Calculated properties

formula  symmetry  case  functional  remark  work function [eV]
ordered Mg0.5Zn0.5O  #65  (100) surface plane, film thickness 15.7 Å  r2SCAN  -  6.02
NbO2  #12  (100) surface plane, film thickness 6.1 Å  PBEsol  -  2.84
TaWS3Se  -  bromine atom occupying a selenium lattice site (Br_Se) in a sheet, x_Br = 16.7%  PBEsol  doubtful  5.43
NiPt  #187  (11-20) surface plane, film thickness 9.5 Å  PBE  -  4.94
HfPtSi  #62  (010) surface plane, film thickness 5.9 Å  PBE  -  4.52
Mn2As  -  (100) thin film, ca. 7 Å thick, outermost manganese exchanged for copper  PBE  -  4.34
TiB  #62  (001) surface plane, film thickness 6.8 Å  PBE  -  3.67
Ti3MoCN  #44  (010) surface plane, film thickness 8.4 Å  LDA  -  3.91